[binary-encounter-Bethe (BEB) theory on Hartree-Fock orbitals with an ωB97M-V threshold] gaseous Ga(SiH3), name: (silyl)gallium (remark: not checked against measurements): total electron-impact ionization cross section at 8 eV = 0.107 Å², total electron-impact ionization cross section at 10 eV = 0.841 Å², total electron-impact ionization cross section at 12 eV = 1.48 Å², total electron-impact ionization cross section at 15 eV = 2.89 Å², total electron-impact ionization cross section at 20 eV = 5.00 Å², total electron-impact ionization cross section at 30 eV = 7.39 Å²
[binary-encounter-Bethe (BEB) theory on Hartree-Fock orbitals with an ωB97M-V threshold] gaseous Ru(MeCp)2, name: bis(methylcyclopentadienyl)ruthenium (remark: not checked against measurements; Hartree-Fock's electronic state may differ from DFT's): total electron-impact ionization cross section at 8 eV = 0.265 Å², total electron-impact ionization cross section at 10 eV = 1.30 Å², total electron-impact ionization cross section at 12 eV = 3.20 Å², total electron-impact ionization cross section at 15 eV = 6.27 Å², total electron-impact ionization cross section at 20 eV = 12.9 Å², total electron-impact ionization cross section at 30 eV = 22.8 Å²
[binary-encounter-Bethe (BEB) theory on Hartree-Fock orbitals with an ωB97M-V threshold] gaseous SnMe2(OH), name: hydroxodimethyltin (remark: not checked against measurements): total electron-impact ionization cross section at 8 eV = 0.0705 Å², total electron-impact ionization cross section at 10 eV = 0.415 Å², total electron-impact ionization cross section at 12 eV = 0.877 Å², total electron-impact ionization cross section at 15 eV = 1.88 Å², total electron-impact ionization cross section at 20 eV = 4.53 Å², total electron-impact ionization cross section at 30 eV = 8.19 Å²
[binary-encounter-Bethe (BEB) theory on Hartree-Fock orbitals with an ωB97M-V threshold] gaseous Al(dmae), name: (2-dimethylaminoethoxo)aluminium (remark: not checked against measurements): total electron-impact ionization cross section at 8 eV = 0.360 Å², total electron-impact ionization cross section at 10 eV = 1.30 Å², total electron-impact ionization cross section at 12 eV = 2.13 Å², total electron-impact ionization cross section at 15 eV = 3.65 Å², total electron-impact ionization cross section at 20 eV = 6.85 Å², total electron-impact ionization cross section at 30 eV = 11.8 Å²
[binary-encounter-Bethe (BEB) theory on Hartree-Fock orbitals with an ωB97M-V threshold] gaseous SiH2(OtBu), name: (tert-butoxo)dihydridosilicon (remark: not checked against measurements): total electron-impact ionization cross section at 8 eV = 0.0649 Å², total electron-impact ionization cross section at 10 eV = 0.403 Å², total electron-impact ionization cross section at 12 eV = 0.703 Å², total electron-impact ionization cross section at 15 eV = 1.79 Å², total electron-impact ionization cross section at 20 eV = 5.07 Å², total electron-impact ionization cross section at 30 eV = 10.2 Å²
[binary-encounter-Bethe (BEB) theory on Hartree-Fock orbitals with an ωB97M-V threshold] gaseous TiCl(OEt), name: chloro(ethoxo)titanium (remark: not checked against measurements; Hartree-Fock's electronic state may differ from DFT's): total electron-impact ionization cross section at 8 eV = 0.0598 Å², total electron-impact ionization cross section at 10 eV = 0.250 Å², total electron-impact ionization cross section at 12 eV = 0.460 Å², total electron-impact ionization cross section at 15 eV = 1.94 Å², total electron-impact ionization cross section at 20 eV = 4.88 Å², total electron-impact ionization cross section at 30 eV = 9.05 Å²
[binary-encounter-Bethe (BEB) theory on Hartree-Fock orbitals with an ωB97M-V threshold] gaseous W(N2), name: (dinitrogen)tungsten (remark: not checked against measurements; its ionization threshold is unsure; Hartree-Fock's electronic state may differ from DFT's; a ground state's spin is unsure): total electron-impact ionization cross section at 8 eV = 0.254 Å², total electron-impact ionization cross section at 10 eV = 0.959 Å², total electron-impact ionization cross section at 12 eV = 2.06 Å², total electron-impact ionization cross section at 15 eV = 3.42 Å², total electron-impact ionization cross section at 20 eV = 5.01 Å², total electron-impact ionization cross section at 30 eV = 7.10 Å²
[binary-encounter-Bethe (BEB) theory on Hartree-Fock orbitals with an ωB97M-V threshold] gaseous TiCl(NH2), name: amidochlorotitanium (remark: not checked against measurements; Hartree-Fock's electronic state may differ from DFT's): total electron-impact ionization cross section at 8 eV = 0.0526 Å², total electron-impact ionization cross section at 10 eV = 0.235 Å², total electron-impact ionization cross section at 12 eV = 0.605 Å², total electron-impact ionization cross section at 15 eV = 1.99 Å², total electron-impact ionization cross section at 20 eV = 4.23 Å², total electron-impact ionization cross section at 30 eV = 7.02 Å²
[binary-encounter-Bethe (BEB) theory on Hartree-Fock orbitals with an ωB97M-V threshold] gaseous WCp(CO)(NO), name: carbonyl(cyclopentadienyl)(nitrosyl)tungsten (remark: not checked against measurements; its ionization threshold is unsure; Hartree-Fock's electronic state may differ from DFT's; a ground state's spin is unsure): total electron-impact ionization cross section at 8 eV = 0.207 Å², total electron-impact ionization cross section at 10 eV = 1.21 Å², total electron-impact ionization cross section at 12 eV = 2.55 Å², total electron-impact ionization cross section at 15 eV = 4.50 Å², total electron-impact ionization cross section at 20 eV = 8.26 Å², total electron-impact ionization cross section at 30 eV = 14.5 Å²
[binary-encounter-Bethe (BEB) theory on Hartree-Fock orbitals with an ωB97M-V threshold] gaseous YBr2, name: yttrium dibromide (remark: not checked against measurements; Hartree-Fock's electronic state may differ from DFT's): total electron-impact ionization cross section at 8 eV = 0.421 Å², total electron-impact ionization cross section at 10 eV = 0.975 Å², total electron-impact ionization cross section at 12 eV = 1.72 Å², total electron-impact ionization cross section at 15 eV = 4.28 Å², total electron-impact ionization cross section at 20 eV = 7.58 Å², total electron-impact ionization cross section at 30 eV = 10.9 Å²
[binary-encounter-Bethe (BEB) theory on Hartree-Fock orbitals with an ωB97M-V threshold] gaseous Mo(NtBu)Me2, name: (tert-butylimido)dimethylmolybdenum (remark: not checked against measurements; Hartree-Fock's electronic state may differ from DFT's): total electron-impact ionization cross section at 8 eV = 0.0376 Å², total electron-impact ionization cross section at 10 eV = 0.324 Å², total electron-impact ionization cross section at 12 eV = 1.05 Å², total electron-impact ionization cross section at 15 eV = 3.07 Å², total electron-impact ionization cross section at 20 eV = 8.28 Å², total electron-impact ionization cross section at 30 eV = 15.7 Å²
[binary-encounter-Bethe (BEB) theory on Hartree-Fock orbitals with an ωB97M-V threshold] gaseous Fe(C4H6)(CO)3, name: (butadiene)tricarbonyliron (remark: not checked against measurements; Hartree-Fock's electronic state may differ from DFT's): total electron-impact ionization cross section at 8 eV = 0.00318 Å², total electron-impact ionization cross section at 10 eV = 0.361 Å², total electron-impact ionization cross section at 12 eV = 0.933 Å², total electron-impact ionization cross section at 15 eV = 2.07 Å², total electron-impact ionization cross section at 20 eV = 4.90 Å², total electron-impact ionization cross section at 30 eV = 10.8 Å²
[binary-encounter-Bethe (BEB) theory on Hartree-Fock orbitals with an ωB97M-V threshold] gaseous W(NtBu)2(NMe2)2, name: bis(tert-butylimido)bis(dimethylamido)tungsten (BTBMW) (remark: not checked against measurements; Hartree-Fock's electronic state may differ from DFT's): total electron-impact ionization cross section at 8 eV = 0.170 Å², total electron-impact ionization cross section at 10 eV = 0.740 Å², total electron-impact ionization cross section at 12 eV = 2.07 Å², total electron-impact ionization cross section at 15 eV = 5.48 Å², total electron-impact ionization cross section at 20 eV = 15.0 Å², total electron-impact ionization cross section at 30 eV = 29.4 Å²
[binary-encounter-Bethe (BEB) theory on Hartree-Fock orbitals with an ωB97M-V threshold] gaseous Ru(CO)(PF3), name: carbonyl(trifluorophosphine)ruthenium (remark: not checked against measurements; Hartree-Fock's electronic state may differ from DFT's; a ground state's spin is unsure): total electron-impact ionization cross section at 8 eV = 0.0809 Å², total electron-impact ionization cross section at 10 eV = 0.472 Å², total electron-impact ionization cross section at 12 eV = 1.24 Å², total electron-impact ionization cross section at 15 eV = 2.40 Å², total electron-impact ionization cross section at 20 eV = 4.39 Å², total electron-impact ionization cross section at 30 eV = 8.31 Å²
[binary-encounter-Bethe (BEB) theory on Hartree-Fock orbitals with an ωB97M-V threshold] gaseous HfBr, name: hafnium monobromide (remark: not checked against measurements; its ionization threshold is unsure; Hartree-Fock's electronic state may differ from DFT's): total electron-impact ionization cross section at 8 eV = 0.283 Å², total electron-impact ionization cross section at 10 eV = 1.28 Å², total electron-impact ionization cross section at 12 eV = 2.28 Å², total electron-impact ionization cross section at 15 eV = 4.23 Å², total electron-impact ionization cross section at 20 eV = 6.63 Å², total electron-impact ionization cross section at 30 eV = 8.90 Å²
[binary-encounter-Bethe (BEB) theory on Hartree-Fock orbitals with an ωB97M-V threshold] gaseous SiH2(NEtMe), name: (ethylmethylamido)dihydridosilicon (remark: not checked against measurements): total electron-impact ionization cross section at 8 eV = 0.206 Å², total electron-impact ionization cross section at 10 eV = 0.599 Å², total electron-impact ionization cross section at 12 eV = 1.09 Å², total electron-impact ionization cross section at 15 eV = 2.29 Å², total electron-impact ionization cross section at 20 eV = 5.35 Å², total electron-impact ionization cross section at 30 eV = 9.96 Å²
[binary-encounter-Bethe (BEB) theory on Hartree-Fock orbitals with an ωB97M-V threshold] gaseous TaCl3, name: tantalum trichloride (remark: not checked against measurements; Hartree-Fock's electronic state may differ from DFT's; a ground state's spin is unsure; spin-contaminated): total electron-impact ionization cross section at 8 eV = 0.0390 Å², total electron-impact ionization cross section at 10 eV = 0.502 Å², total electron-impact ionization cross section at 12 eV = 0.927 Å², total electron-impact ionization cross section at 15 eV = 2.14 Å², total electron-impact ionization cross section at 20 eV = 5.60 Å², total electron-impact ionization cross section at 30 eV = 9.86 Å²
[binary-encounter-Bethe (BEB) theory on Hartree-Fock orbitals with an ωB97M-V threshold] gaseous Si(NMe2)2(OiPr), name: bis(dimethylamido)(isopropoxo)silicon (remark: not checked against measurements): total electron-impact ionization cross section at 8 eV = 0.255 Å², total electron-impact ionization cross section at 10 eV = 0.678 Å², total electron-impact ionization cross section at 12 eV = 1.44 Å², total electron-impact ionization cross section at 15 eV = 3.33 Å², total electron-impact ionization cross section at 20 eV = 8.92 Å², total electron-impact ionization cross section at 30 eV = 17.8 Å²
[binary-encounter-Bethe (BEB) theory on Hartree-Fock orbitals with an ωB97M-V threshold] gaseous Mo(MeCp), name: (methylcyclopentadienyl)molybdenum (remark: not checked against measurements; Hartree-Fock's electronic state may differ from DFT's): total electron-impact ionization cross section at 8 eV = 0.821 Å², total electron-impact ionization cross section at 10 eV = 1.87 Å², total electron-impact ionization cross section at 12 eV = 3.24 Å², total electron-impact ionization cross section at 15 eV = 5.26 Å², total electron-impact ionization cross section at 20 eV = 9.08 Å², total electron-impact ionization cross section at 30 eV = 14.4 Å²
[binary-encounter-Bethe (BEB) theory on Hartree-Fock orbitals with an ωB97M-V threshold] gaseous Mo(NtBu)2Me, name: bis(tert-butylimido)(methyl)molybdenum (remark: not checked against measurements; Hartree-Fock's electronic state may differ from DFT's): total electron-impact ionization cross section at 8 eV = 0.153 Å², total electron-impact ionization cross section at 10 eV = 0.534 Å², total electron-impact ionization cross section at 12 eV = 1.38 Å², total electron-impact ionization cross section at 15 eV = 3.94 Å², total electron-impact ionization cross section at 20 eV = 11.0 Å², total electron-impact ionization cross section at 30 eV = 21.4 Å²
[binary-encounter-Bethe (BEB) theory on Hartree-Fock orbitals with an ωB97M-V threshold] gaseous Re(NH2), name: amidorhenium (remark: not checked against measurements; Hartree-Fock's electronic state may differ from DFT's): total electron-impact ionization cross section at 8 eV = 0.150 Å², total electron-impact ionization cross section at 10 eV = 0.691 Å², total electron-impact ionization cross section at 12 eV = 1.40 Å², total electron-impact ionization cross section at 15 eV = 2.65 Å², total electron-impact ionization cross section at 20 eV = 4.48 Å², total electron-impact ionization cross section at 30 eV = 6.68 Å²
[binary-encounter-Bethe (BEB) theory on Hartree-Fock orbitals with an ωB97M-V threshold] gaseous BH(NEtMe), name: (ethylmethylamido)hydridoboron (remark: not checked against measurements): total electron-impact ionization cross section at 8 eV = 0.110 Å², total electron-impact ionization cross section at 10 eV = 0.443 Å², total electron-impact ionization cross section at 12 eV = 0.879 Å², total electron-impact ionization cross section at 15 eV = 1.76 Å², total electron-impact ionization cross section at 20 eV = 4.32 Å², total electron-impact ionization cross section at 30 eV = 8.33 Å²
[binary-encounter-Bethe (BEB) theory on Hartree-Fock orbitals with an ωB97M-V threshold] gaseous SiMe3(NEtMe), name: (ethylmethylamino)trimethylsilane (remark: not checked against measurements): total electron-impact ionization cross section at 8 eV = 0.0171 Å², total electron-impact ionization cross section at 10 eV = 0.406 Å², total electron-impact ionization cross section at 12 eV = 0.836 Å², total electron-impact ionization cross section at 15 eV = 2.41 Å², total electron-impact ionization cross section at 20 eV = 7.41 Å², total electron-impact ionization cross section at 30 eV = 14.8 Å²
[binary-encounter-Bethe (BEB) theory on Hartree-Fock orbitals with an ωB97M-V threshold] gaseous Ta(SH)2, name: bis(sulfanyl)tantalum (remark: not checked against measurements; Hartree-Fock's electronic state may differ from DFT's; a ground state's spin is unsure): total electron-impact ionization cross section at 8 eV = 0.0622 Å², total electron-impact ionization cross section at 10 eV = 0.539 Å², total electron-impact ionization cross section at 12 eV = 1.57 Å², total electron-impact ionization cross section at 15 eV = 3.71 Å², total electron-impact ionization cross section at 20 eV = 7.07 Å², total electron-impact ionization cross section at 30 eV = 10.8 Å²
[binary-encounter-Bethe (BEB) theory on Hartree-Fock orbitals with an ωB97M-V threshold] gaseous Co(allyl)(CO)3, name: (allyl)tricarbonylcobalt (remark: not checked against measurements; its ionization threshold is unsure; Hartree-Fock's electronic state may differ from DFT's): total electron-impact ionization cross section at 8 eV = 0.104 Å², total electron-impact ionization cross section at 10 eV = 0.537 Å², total electron-impact ionization cross section at 12 eV = 1.06 Å², total electron-impact ionization cross section at 15 eV = 2.01 Å², total electron-impact ionization cross section at 20 eV = 4.46 Å², total electron-impact ionization cross section at 30 eV = 9.68 Å²
[binary-encounter-Bethe (BEB) theory on Hartree-Fock orbitals with an ωB97M-V threshold] gaseous Ti(OMe)3, name: trimethoxotitanium (remark: not checked against measurements; Hartree-Fock's electronic state may differ from DFT's): total electron-impact ionization cross section at 8 eV = 0.0611 Å², total electron-impact ionization cross section at 10 eV = 0.196 Å², total electron-impact ionization cross section at 12 eV = 0.403 Å², total electron-impact ionization cross section at 15 eV = 1.77 Å², total electron-impact ionization cross section at 20 eV = 4.82 Å², total electron-impact ionization cross section at 30 eV = 9.94 Å²
[binary-encounter-Bethe (BEB) theory on Hartree-Fock orbitals with an ωB97M-V threshold] gaseous InMe(acac), name: (acetylacetonato)(methyl)indium (remark: not checked against measurements): total electron-impact ionization cross section at 8 eV = 0.204 Å², total electron-impact ionization cross section at 10 eV = 0.670 Å², total electron-impact ionization cross section at 12 eV = 1.46 Å², total electron-impact ionization cross section at 15 eV = 2.95 Å², total electron-impact ionization cross section at 20 eV = 6.90 Å², total electron-impact ionization cross section at 30 eV = 13.1 Å²
[binary-encounter-Bethe (BEB) theory on Hartree-Fock orbitals with an ωB97M-V threshold] gaseous AlH(vinyl), name: hydrido(vinyl)aluminium (remark: not checked against measurements): total electron-impact ionization cross section at 8 eV = 0.164 Å², total electron-impact ionization cross section at 10 eV = 0.631 Å², total electron-impact ionization cross section at 12 eV = 1.33 Å², total electron-impact ionization cross section at 15 eV = 2.63 Å², total electron-impact ionization cross section at 20 eV = 4.69 Å², total electron-impact ionization cross section at 30 eV = 7.27 Å²
[binary-encounter-Bethe (BEB) theory on Hartree-Fock orbitals with an ωB97M-V threshold] gaseous ZrCpF, name: (cyclopentadienyl)fluorozirconium (remark: not checked against measurements; Hartree-Fock's electronic state may differ from DFT's): total electron-impact ionization cross section at 8 eV = 0.590 Å², total electron-impact ionization cross section at 10 eV = 1.38 Å², total electron-impact ionization cross section at 12 eV = 2.58 Å², total electron-impact ionization cross section at 15 eV = 4.08 Å², total electron-impact ionization cross section at 20 eV = 7.13 Å², total electron-impact ionization cross section at 30 eV = 11.6 Å²
[binary-encounter-Bethe (BEB) theory on Hartree-Fock orbitals with an ωB97M-V threshold] gaseous La(OH), name: hydroxolanthanum (remark: not checked against measurements; its ionization threshold is unsure; Hartree-Fock's electronic state may differ from DFT's): total electron-impact ionization cross section at 8 eV = 3.45 Å², total electron-impact ionization cross section at 10 eV = 5.24 Å², total electron-impact ionization cross section at 12 eV = 6.42 Å², total electron-impact ionization cross section at 15 eV = 7.60 Å², total electron-impact ionization cross section at 20 eV = 8.84 Å², total electron-impact ionization cross section at 30 eV = 9.70 Å²
[binary-encounter-Bethe (BEB) theory on Hartree-Fock orbitals with an ωB97M-V threshold] gaseous MoCl2(PMe3), name: dichloro(trimethylphosphine)molybdenum (remark: not checked against measurements; Hartree-Fock's electronic state may differ from DFT's): total electron-impact ionization cross section at 8 eV = 0.0653 Å², total electron-impact ionization cross section at 10 eV = 0.329 Å², total electron-impact ionization cross section at 12 eV = 1.14 Å², total electron-impact ionization cross section at 15 eV = 3.93 Å², total electron-impact ionization cross section at 20 eV = 9.23 Å², total electron-impact ionization cross section at 30 eV = 16.5 Å²
[binary-encounter-Bethe (BEB) theory on Hartree-Fock orbitals with an ωB97M-V threshold] gaseous RuCpMe, name: (cyclopentadienyl)(methyl)ruthenium (remark: not checked against measurements; Hartree-Fock's electronic state may differ from DFT's): total electron-impact ionization cross section at 8 eV = 0.207 Å², total electron-impact ionization cross section at 10 eV = 0.776 Å², total electron-impact ionization cross section at 12 eV = 2.02 Å², total electron-impact ionization cross section at 15 eV = 4.17 Å², total electron-impact ionization cross section at 20 eV = 8.33 Å², total electron-impact ionization cross section at 30 eV = 14.2 Å²